| formula | system | functional | remark | Franck–Condon relaxation energy in charge state 0 after a vertical transition from charge state -1 [eV] | Huang-Rhys parameter for charge state 0, from the relaxed geometry of charge state -1 | ħω_eff, charge state q = 0, along the 0/-1 configuration coordinate [meV] | Franck–Condon relaxation energy in charge state -1 after a vertical transition from charge state 0 [eV] | Huang-Rhys parameter for charge state -1, from the relaxed geometry of charge state 0 | ħω_eff, charge state q = -1, along the 0/-1 configuration coordinate [meV] |
|---|---|---|---|---|---|---|---|---|---|
| monoclinic HfO₂ | copper interstitial defect, spin-polarized, total moment 1 μB at charge state 0 and 0 μB at charge state -1 | r²SCAN | one charge is never the lowest (negative U); such values missed their lab check | 0.95 | 27 | 28 | 0.86 | 23 | 29 |